crystal & space group & functional & lattice thermal conductivity at room temperature from the Slack model [W/mK] & experimental value \\
\hline
Ni2FeSbO6 & R3, No. 146 & Slack's formula on r2SCAN's elastic constants & 10.8 & - \\
Ag2CdGeTe2S2 & C2, No. 5 & Slack's formula on r2SCAN's elastic constants & 0.8 & - \\
ZnInAsTe & R3m, No. 160 & Slack's formula on r2SCAN's elastic constants & 5.3 & - \\
Tl2Te3 & C2/c, No. 15 & Slack's formula on r2SCAN's elastic constants & 0.4 & thermal conductivity = 0.5 W/(m K) (polycrystal, lattice part, hot-pressed, approximate) \\
stannite Cu2ZnGeS4 & I-42m, No. 121 & Slack's formula on r2SCAN's elastic constants & 4.8 & - \\
La2MgSnO6 & P2_1/c, No. 14 & Slack's formula on r2SCAN's elastic constants & 7.32 & - \\
LiAlS2 & I-42d & Slack's formula on r2SCAN's elastic constants & 4.4 & - \\
MgGa2SiN4 & Pmn2_1, No. 31 & Slack's formula on r2SCAN's elastic constants & 19.1 & - \\